| Crystal | Symmetry | System | Theory | Remark | Surface energy [J/m²] |
|---|---|---|---|---|---|
| (311) C15b ZrCu5 surface | - | - | DFT-r2SCAN | - | 1.9 |
| (0001) Zn2NCl surface | P-3m1 | - | r2SCAN+D4 | - | 0.1 |
| (0001) Th2GeTe surface | R-3m | - | DFT-PBEsol | - | 1.1 |
| (102) Ni3Zn2Si surface | P4/mmm | without spin polarization | DFT-r2SCAN | - | 1.6 |
| (0001) Ti2V4Ge3C4 surface | P-6m2 | - | DFT-r2SCAN | - | 1.1 |
| (001) SrCaHf2O6 surface | P4_2mc | - | r2SCAN+rVV10 | may be polar | 1.7 |
| BaSc4Ir4 | P4/nmm | (001) surface | DFT-r2SCAN | - | 0.2 |
| (11-3) CsLa3SnTe3 surface | P2_1/m | - | r2SCAN+rVV10 | - | 0.5 |
| Ir2CuB | P63/mmc | (10-11) surface | DFT-r2SCAN | - | 2.1 |
| (201) Ba3Sr9Bi4I6Br6 surface | P4/mmm | - | DFT-r2SCAN | - | 0.3 |
| (201) LuNiGe surface | Pnma | without spin polarization | DFT-r2SCAN | - | 1.6 |
| (031) Li3Ti3Ta5Ir8Si8 surface | Pmm2 | - | DFT-r2SCAN | may be polar | 2.4 |
| (11-22) PbCoMnF6 surface | P312 | - | DFT-r2SCAN | - | 0.4 |
| (20-3) Ba4CeMn3(PO4)8 surface | C2/m | - | DFT-r2SCAN | - | 0.7 |
| (10-11) NaY2F7 surface | R-3m | - | DFT-r2SCAN | - | 0.5 |
| MnSi2 | C2/m | (20-3) surface, no spin | DFT-r2SCAN | - | 2.1 |
| (10-11) LiSbTe2 surface | P-3m1 | - | r2SCAN+rVV10 | may be polar | 0.7 |
| (100) Rb2PdSi5S12 surface | P4/n | - | DFT-r2SCAN | - | 0.1 |
| (100) BaAg2GeS4 surface | I-42m | - | DFT-r2SCAN | - | 0.4 |
| Zr4In2GaN2 | P3m1 | (0001) surface | DFT-r2SCAN | - | 1.0 |
| CaLaAlHfO6 | Pc | (11-2) surface | DFT-r2SCAN | - | 1.4 |
| (21-32) LaNi2Ir3 surface | P6/mmm | without spin polarization | DFT-PBEsol | - | 2.4 |
| (101) K4Cu2Te2S surface | C2/c | - | DFT-r2SCAN | - | 0.2 |
| SrGe2 | P-3m1 | (01-11) surface | DFT-r2SCAN | - | 0.6 |